Simulation summary

DFT-r2SCAN predicts that CoIrGa₂ (space group Fm3̄m) has a net magnetic moment μ of 0.0 μ_B/atom.

DFT-PBEsol gives Ti₂Os₃Si (space group Cmmm) a net magnetic moment μ of 0.0 μ_B/atom.